Calculated properties

compound & method & result \\
\hline
lone Zr in HfO2, 4 nm on 1.4 nm of SiO2 & our DFT code (r2SCAN, Freysoldt) & binding energy 0.000 eV; log10 threshold voltage drift (mV) -0.348; log10 of the gate leakage J_leak in A cm⁻² -4.69; base-10 logarithm of the telegraph noise in µV 2.49 \\
N2 on MgO(001) at −1% strain & VASP (PBE-D3) & binding energy 0.117 eV \\
N2/NaF(001) adsorption system at a substrate strain of −3% & VASP (PBE-D3) & binding energy 0.0798 eV \\